1. unsupported (-111) nanosheet comprising 6 cationic layers of m-Hf0.5Zr0.5O2 (P21/c), Hf and Zr in alternate planes, bare, doped with 2 La for Hf and 1 O vacancy per 44 Å² cell, dopants in the middle layers: one-shot HSE06 on r2SCAN+rVV10 orbitals and geometries (remark: not checked against measurements) energy of solution of lanthanum from hexagonal La2O3, forming monoclinic HfO2 0.987 eV per La
2. isolated slab with 6 metal-atom layers built from bulk ferroelectric Pca21 ZrO2 in the (100) orientation, polar axis c, 1×2 cell, bare, doped with 1 La for Zr and 1 interstitial H per 51 Å² cell, dopants in the outermost cation layer: r2SCAN+rVV10 (remark: not checked against measurements; the doped film is only metastable) dissolution energy of hexagonal La2O3 together with H2O (displaced host cations form monoclinic ZrO2) -1.907 eV per La, ΔE_vac(doped) − ΔE_vac(undoped) with ΔE_vac taken as dopant-side face minus far face -0.90 eV
3. a free-standing (101) film of 6 cation layers cut from tetragonal (P42/nmc) HfO2, indexed on a 3.6 × 3.6 × 5.2 Å cell, 1×2 cell, bare, doped with 2 La for Hf and 1 O vacancy per 89 Å² cell, dopants in the outermost cation layer: r2SCAN on r2SCAN+rVV10 geometries (remark: not checked against measurements; the doped film is only metastable) energy of solution of lanthanum from hexagonal La2O3, forming monoclinic HfO2 -1.767 eV per La, ΔE_vac(doped) − ΔE_vac(undoped) with ΔE_vac taken as dopant-side face minus far face -0.62 eV